DFT results

r²SCAN gives the Li_La defect in rhombohedral lanthanum aluminate a number of unpaired electrons (q = 0) of 0.0, a number of unpaired electrons (q = -1) of 1 and a number of unpaired electrons (q = -2) of 0.0.
r²SCAN gives the Agᵢ defect in hafnium silicate [I4₁/amd] (remark: the spin is unsure; a lower state may be missing) a number of unpaired electrons (q = +3) of 0.0, a number of unpaired electrons (q = +2) of 1, a number of unpaired electrons (q = +1) of 0.0, a number of unpaired electrons (q = -1) of 0.0 and an on-site magnetic moment of Ag in the +2 charge state, integrated over the PAW sphere of 0.40 μ_B.
r²SCAN gives the Rh_W defect in tungsten trioxide [P2₁/c] (remark: the spin is unsure) a number of unpaired electrons (q = +1) of 2, a number of unpaired electrons (q = 0) of 3, a number of unpaired electrons (q = -1) of 2, a number of unpaired electrons (q = -2) of 1, a number of unpaired electrons (q = -3) of 0.0 and an on-site magnetic moment of Rh in the +1 charge state, integrated over the PAW sphere of 0.93 μ_B.
r²SCAN predicts that the Hf_Mg defect in magnesium aluminate spinel [Fd3̄m] (remark: the spin is unsure) has a number of unpaired electrons (q = -1) of 1 and an on-site magnetic moment of Hf in the -1 charge state, integrated over the PAW sphere of 0.34 μ_B.